MnAu₆Ag₂ (No. 12), (100) biaxial strain, ε = +1.2% by r²SCAN → density of states within about 0.2 eV of the Fermi level 0.277 states/eV per atom, spin polarisation near the Fermi level 2.67 %, largest spin moment on one atom 4.417 μB, energy relative to the unstrained cell 2.432 meV/atom, mean in-plane stress, positive in tension 1.875 GPa
CSe₂ (No. 136), 3 GPa by GLLB-SC → mean electron mass 0.69 m_e
ordered Mo₀.₅W₀.₅Ge₂ (No. 65), 12 GPa by TPSS → density of states within about 0.2 eV of the Fermi level 0.188 states/eV per atom
CaZnV2O7 (C2) by r²SCAN → mean electron mass 2.22 m_e
BeMgHgSe₃ (No. 8) by GGA-PBEsol → mean electron mass 0.14 m_e
Mg₂Hg₃ZnS₆ (No. 156), in the unit cell of Cd₂Hg₃ZnS₆ by PET-OMat-S (machine-learned potential) → bulk modulus 44 GPa
KAg3ZnC6N6 (P312), on the lattice of KAg3CdC6N6 by HSE → calculated smallest direct gap 4.116 eV
Pb₂CaB₆O₁₂ (No. 148), (0001) biaxial strain, ε = -1.5% by HSE → calculated band gap 5.54 eV
C₁₇H₁₀N₅O₈S₄ (No. 2) by DFT-LDA (remark: doubtful) → mean electron mass 7.18 m_e
MgIn₂S₃ (No. 164) by PET-OMat-S (machine-learned potential) → energy of formation -0.70 eV/atom
In₃Ga₄P₆As (No. 160) by r2SCAN0 → calculated band gap 2.42 eV
ordered MnAl₀.₅Ga₀.₅ (No. 123) by HSE (remark: doubtful) → shear modulus (Hill average) 47.02 GPa, Young's modulus (Hill average) 114.4 GPa, elastic constant C11 142.5 GPa, elastic constant C12 47.91 GPa, elastic constant C13 32.09 GPa, elastic constant C33 106.2 GPa